Calculated properties

1. zircon-type ZrSiO₄, Hᵢ, charge +1, C1 symmetry, local vibrational mode: the 3rd highest of 4, a bend or wag of H across its bond to O, in a phonon gap: RPBE at r²SCAN's lattice (remark: its lab check passed, but had no case like this) harmonic frequency 831 cm^-1
2. bare ruthenium (0001) substrate, band of the rock of CH3 bonded to Al (mixed with the Al-C stretch of CH3 bonded to Al; the higher in wavenumber of 2 such; one mode per cell) at the reacting site after the step AlMe3 → AlMe2* + Me*, 1.0 nm² cell: rev-vdW-DF2 (remark: such values missed their lab check in r2SCAN+rVV10; the product may have lower forms) harmonic vibrational frequency 665 cm^-1
3. hydroxylated monoclinic HfO₂(001) (bridging OH density 7.6 nm⁻²), band of the bend of OH bonded to three Hf (the higher in wavenumber of 2 such; one mode per cell) at the reacting site before the step O-H* + O-HfCl3* → (O)2HfCl2* + HCl (earlier: HfCl4 binds at O-H and loses Cl as HCl; one surface proton had also moved), 1.1 nm² cell: DFT-PBEsol (remark: such values missed their lab check in r2SCAN+rVV10) harmonic vibrational frequency 807 cm^-1
4. zinc-blende ZnS(110), with one H2S for each top Zn, a third of them split into SH and H, band of the S-H stretch of weakly hydrogen-bonded SH bonded to Zn (one mode per cell), 1.2 nm² cell: rev-vdW-DF2 harmonic vibrational frequency 2462 cm^-1
5. bare molybdenum (110) substrate, band of the C-H stretch of CH3 bonded to three Mo (the lower in wavenumber of 2 such; one mode per cell) at the reacting site after the step Pt(MeCp)Me3 → Pt(MeCp)Me2* + Me*, 1.1 nm² cell: r²SCAN+rVV10 (remark: such values missed their lab check in r2SCAN+rVV10; other bonds also changed, which the equation doesn't show; the product may have lower forms) harmonic vibrational frequency 2665 cm^-1, anharmonic vibrational frequency in the Morse approximation 2516 cm^-1, harmonic freq. (deuterated, H → D) 1925 cm^-1
6. clean Ge(001)-2×1, band of the antisymmetric C-H stretch of CH3 bonded to Si (2 modes per cell) at the reacting site after the step SiH3CH3(g) → SiH2CH3* + H* (at the two atoms of one dimer (bare Ge and bare Ge)), 2.6 nm² cell: r²SCAN+rVV10 (remark: the product may have lower forms) intensity-weighted centroid of the harmonic frequencies 3095 cm^-1, anharmonic vibrational frequency in the Morse approximation 2967 cm^-1, harmonic freq. (deuterated, H → D) 2290 cm^-1
7. SiO₂(101) (α-cristobalite, 4.9 single silanols/nm²), band of the In-O stretch of OH bonded to In (one mode per cell) at the reacting site after the step In-O-H* + HfCl4 → In-O-HfCl3* + HCl (earlier: InMe3 binds at O-H and loses Me as CH4, then H2O replaces the grafted group's Me with OH, releasing CH4 (twice)), 1.6 nm² cell: rev-vdW-DF2 (remark: such values missed their lab check in r2SCAN+rVV10; the product may have lower forms) harmonic vibrational frequency 546 cm^-1
8. clean, 2×1-reconstructed (001) face of silicon, band of the Si-Cl stretch of Cl bonded to Si (one mode per cell) at the reacting site after the step SiH3Cl(g) → SiH2Cl* + H* (at neighbouring atoms of two dimers in one row (bare Si and bare Ge)), 2.4 nm² cell: rev-vdW-DF2 (remark: the product may have lower forms) harmonic vibrational frequency 509 cm^-1
9. monoclinic zirconia (P2₁/c), C_O–Hf_Zr complex, charge +4, at a 3-fold site of O, C1 symmetry, local vibrational mode: the highest of 3: HSE06 at r²SCAN's lattice (remark: its lab check passed, but had no case like this; the structure may be metastable in r2SCAN) harmonic frequency 1358 cm^-1
10. alpha-quartz germanium dioxide, N_O–Hᵢ complex, charge +1, C1 symmetry, local vibrational mode: the 3rd highest of 3, an asymmetric Ge-N-Ge stretch, in a phonon gap: DFT (r2SCAN) (remark: its lab check passed, but had no case like this) harmonic frequency 666 cm^-1, harmonic wavenumber after ¹⁴N → ¹⁵N isotopic substitution at the defect N atom 649 cm^-1
11. bare iridium (111) substrate, band of the rock of CH3 bonded to N (the 3rd highest in wavenumber of 3 such; one mode per cell) at the reacting site before the step NMe2* + H* → HNMe2 (earlier: HNMe2 dissociates at a bond to H), 1.0 nm² cell: r²SCAN+rVV10 (remark: such values missed their lab check in r2SCAN+rVV10) harmonic vibrational frequency 1073 cm^-1, harmonic freq. (deuterated, H → D) 827 cm^-1
12. 2H-molybdenum disulfide, N_S–Se_S complex, 2H polytype, at the measured lattice, charge 0, C1 symmetry, local vibrational mode: the highest of 4: DFT (r2SCAN) harmonic frequency 599 cm^-1, harmonic wavenumber after ¹⁴N → ¹⁵N isotopic substitution at the defect N atom 581 cm^-1
13. β-Si3N4 (P63/m), Ge on Si's site next to Mg on Si's site, charge -1, Cs symmetry, local vibrational mode: the highest of 2, mostly of atoms other than the defect's Mg: RPBE at r²SCAN's lattice harmonic frequency 1204 cm^-1
14. hydroxylated α-Al₂O₃(1-102) surface with 4.1 terminal and 4.1 bridging OH groups per nm², loss peak (mostly the O-H stretch of hydrogen-bonded OH bonded to three Al) in the infrared difference spectrum (after less before, reacting groups only, field normal to the surface, 20 cm-1 line width) of the step O-H* + HfCl4 → O-HfCl3* + HCl, 1.2 nm² cell: r²SCAN+rVV10 (remark: such values missed their lab check in r2SCAN+rVV10; the product may have lower forms) harmonic vibrational frequency 2860 cm^-1
15. CuAu-I ordered InGaAs₂, Si_Ga–Zn_Ga complex, In and Ga in alternate (001) planes (the real alloy is mostly random), charge 0, Cs symmetry, local vibrational mode: the highest of 3: HSE06 at r²SCAN's lattice harmonic wavenumber for a supercell of 64 lattice sites with single-k-point sampling 378 cm^-1
16. bare (110) facet of GaAs, band of the As-Si stretch of Si bonded to As and three C (one mode per cell) at the reacting site after the step SiMe3(NMe2) → SiMe3* + NMe2*, 1.4 nm² cell: rev-vdW-DF2 (remark: the product may have lower forms) harmonic vibrational frequency 323 cm^-1
17. clean amorphous InGaZnO₄ surface, band of the rock of CH3 bonded to Al (the lower in wavenumber of 2 such; one mode per cell) at the reacting site after the step AlMe2* → AlMe* + Me* (earlier: AlMe3 monomer dissociates at its bond to Me), 1.2 nm² cell: rev-vdW-DF2 (remark: such values missed their lab check in r2SCAN+rVV10; one small patch, and a learned potential made the glass; the product may have lower forms) harmonic vibrational frequency 636 cm^-1
18. Si₀.₅Ge₀.₅(100)-(2×1) with the single dangling bond of every dimer atom passivated by Cl, band of the Si-Cl stretch of Cl bonded to Si (4 modes per cell), 1.2 nm² cell: rev-vdW-DF2 (remark: one random arrangement of the alloy) intensity-weighted centroid of the harmonic frequencies 544 cm^-1
19. bare rhodium (111) substrate, band of the antisymmetric Rh-O stretch of O bonded to C and three Rh (mixed with the skeletal bend at Rh bonded to O and 9 Rh; the higher in wavenumber of 2 such; one mode per cell) at the reacting site before the step OMe* + H* → MeOH (earlier: MeOH dissociates at a bond to H), 1.0 nm² cell: r²SCAN+rVV10 (remark: such values missed their lab check in r2SCAN+rVV10) harmonic vibrational frequency 357 cm^-1, harmonic freq. (deuterated, H → D) 342 cm^-1
20. hexagonal lanthanum oxide (P-3m1), Al_La–Vac_O complex, charge +1, at a 6-fold site of O, C1 but nearly Cs symmetry, local vibrational mode: the 2nd highest of 4, mainly a stretch of O-Al: HSE06 at r²SCAN's lattice (remark: its lab check passed, but had no case like this) harmonic frequency 663 cm^-1
21. bare (10-10) facet of GaN, band of the symmetric C-H stretch of CH3 bonded to N (2 modes per cell) at the reacting site after the step SiMe3(NMe2) → SiMe3* + NMe2*, 1.0 nm² cell: rev-vdW-DF2 (remark: the product may have lower forms) intensity-weighted centroid of the harmonic frequencies 2841 cm^-1
22. zinc-blende ZnSe (F-43m), Cl on Se's site next to Li on Zn's site, charge 0, C3v symmetry, local vibrational mode: the highest of 2, 2-fold degenerate: DFT (r2SCAN) harmonic frequency 371 cm^-1, harmonic wavenumber for a supercell of 64 lattice sites with single-k-point sampling 366 cm^-1, harmonic frequency with ⁶Li replacing ⁷Li at the defect's Li site 398 cm^-1
23. 4H-SiC(0001), with one H on each top Si atom, band of the umbrella of CH3 bonded to N (mixed with the antisymmetric deformation of CH3 bonded to N; 6 modes per cell) at the reacting site after the step Si-H* + Hf(NMe2)4 → Si-Hf(NMe2)3* + HNMe2, 1.0 nm² cell: DFT-PBEsol (remark: the product may have lower forms) intensity-weighted centroid of the harmonic frequencies 1374 cm^-1
24. bare tungsten (110) substrate, band of the antisymmetric W-C stretch of C bonded to O, Ru and three W (one mode per cell) at the reacting site after the step Ru(dmbd)(CO)3 → Ru(dmbd)(CO)2* + CO* (dmbd = 2,3-dimethylbutadiene), 1.1 nm² cell: DFT-PBEsol (remark: such values missed their lab check in r2SCAN+rVV10; the product may have lower forms) harmonic vibrational frequency 466 cm^-1
25. wurtzite AlN (P63mc), B on Al's site next to interstitial N, charge +1, Cs symmetry, local vibrational mode: the 2nd highest of 2, mostly of atoms other than the defect's N and B, in a phonon gap: RPBE at r²SCAN's lattice (remark: its lab check passed, but had no case like this; the ground state's spin is unsure) harmonic frequency 589 cm^-1
26. C-type scandium oxide, Zr_Sc–Hᵢ complex, charge 0, C1 symmetry, local vibrational mode: the highest of 3: PBEsol at r²SCAN's lattice harmonic wavenumber for a supercell of 80 lattice sites with single-k-point sampling 1360 cm^-1
27. wurtzite zinc oxide, Cu_Zn–Si_Zn complex, charge +1, C1 symmetry, local vibrational mode: the 2nd highest of 6: DFT (r2SCAN) (remark: its lab check passed, but had no case like this) harmonic frequency 820 cm^-1, wavenumber ν̃ in the harmonic approximation (Si-30 replacing Si-28 on the defect's Si site) 808 cm^-1, harmonic frequency ω with an O atom 1.67 Å away from the defect's Si labeled as ¹⁸O instead of ¹⁶O 805 cm^-1
28. zinc blende indium phosphide, O_P–O_P complex, charge 0, C2v symmetry, local vibrational mode: the 2nd highest of 5, shared by the defect's O and O: PBEsol at r²SCAN's lattice harmonic wavenumber for a supercell of 64 lattice sites with single-k-point sampling 365 cm^-1
29. 2H-tungsten diselenide, O_Se–Hᵢ complex, 2H polytype, at the measured lattice, charge +1, C3v symmetry, local vibrational mode: the 2nd highest of 4, a bend or wag of H across its bond to O, 2-fold degenerate: hybrid DFT (HSE06) harmonic frequency 816 cm^-1